1. hexagonal Sc2B2Se in P-6m2, spin-orbit: if heavy: r2SCAN meta-GGA minimum over directions of the phonon-limited resistivity ρ at 300 K (r2SCAN, with SOC correction if any) 15.92 μΩ-cm, ratio of worst-direction to best-direction resistivity in r2SCAN, after any SOC correction 2.13, ρ_ph(77 K) from Ziman's formula (r2SCAN, with any SOC correction) 0.97 μΩ-cm, r2SCAN phonon-limited temperature coefficient of resistivity α at 300 K with any correction for spin-orbit coupling 0.482 % per K, electron Drude lifetime τ_D at T = 300 K from r2SCAN, with spin–orbit correction if any 13.9 fs, Drude plasma energy at the r2SCAN level, with any correction for the spin-orbit interaction 4.27 eV
2. rhombohedral ScZrN2 in R-3m, spin-orbit: if heavy: r2SCAN meta-GGA minimum over directions of the phonon-limited resistivity ρ at 300 K (r2SCAN, with SOC correction if any) 12.97 μΩ-cm, ratio of worst-direction to best-direction resistivity in r2SCAN, after any SOC correction 1.08, ρ_ph(77 K) from Ziman's formula (r2SCAN, with any SOC correction) 0.72 μΩ-cm, phonon-limited temperature coefficient of resistivity α (300 K) 0.476 % per K, electron Drude lifetime τ_D at T = 300 K from r2SCAN, with spin–orbit correction if any 8.6 fs, Drude plasma energy at the r2SCAN level, with any correction for the spin-orbit interaction 6.55 eV
3. rhombohedral Ca2Sc3N4 in R-3m, spin-orbit: if heavy: r2SCAN meta-GGA minimum over directions of the phonon-limited resistivity ρ at 300 K (r2SCAN, with SOC correction if any) 4.46 μΩ-cm, ratio of worst-direction to best-direction resistivity in r2SCAN, after any SOC correction 300.86, ρ_ph(77 K) from Ziman's formula (r2SCAN, with any SOC correction) 0.41 μΩ-cm, r2SCAN phonon-limited temperature coefficient of resistivity α at 300 K with any correction for spin-orbit coupling 0.451 % per K, electron Drude lifetime τ_D at T = 300 K from r2SCAN, with spin–orbit correction if any 169.7 fs, Drude plasma energy at the r2SCAN level, with any correction for the spin-orbit interaction 2.08 eV
4. CrB-type ScSi, spin-orbit: if heavy: r2SCAN meta-GGA minimum over directions of the phonon-limited resistivity ρ at 300 K (r2SCAN, with SOC correction if any) 8.71 μΩ-cm, ratio of worst-direction to best-direction resistivity in r2SCAN, after any SOC correction 5.42, ρ_ph(77 K) from Ziman's formula (r2SCAN, with any SOC correction) 1.43 μΩ-cm, r2SCAN phonon-limited temperature coefficient of resistivity α at 300 K with any correction for spin-orbit coupling 0.411 % per K, Drude scattering time τ at 300 K 17.2 fs, plasma energy ħω_p (r2SCAN) 4.01 eV
5. monoclinic ZrTi4C5 in C2/m: r2SCAN meta-GGA minimum over directions of the phonon-limited resistivity ρ at 300 K (r2SCAN, with SOC correction if any) 14.18 μΩ-cm
6. hexagonal Sc3MgB8 in P6/mmm, spin-orbit: if heavy: r2SCAN meta-GGA minimum over directions of the phonon-limited resistivity ρ at 300 K (r2SCAN, with SOC correction if any) 13.20 μΩ-cm, ratio of worst-direction to best-direction resistivity in r2SCAN, after any SOC correction 1.39, ρ_ph(77 K) from Ziman's formula (r2SCAN, with any SOC correction) 0.44 μΩ-cm, phonon-limited temperature coefficient of resistivity α (300 K) 0.564 % per K, electron Drude lifetime τ_D at T = 300 K from r2SCAN, with spin–orbit correction if any 15.1 fs, Drude plasma energy at the r2SCAN level, with any correction for the spin-orbit interaction 4.47 eV
7. hexagonal V5Si3B in P6_3/mcm: r2SCAN meta-GGA minimum over directions of the phonon-limited resistivity ρ at 300 K (r2SCAN, with SOC correction if any) 33.96 μΩ-cm
8. LaY2Al9 in R-3m: r2SCAN meta-GGA minimum over directions of the phonon-limited resistivity ρ at 300 K (r2SCAN, with SOC correction if any) 30.53 μΩ-cm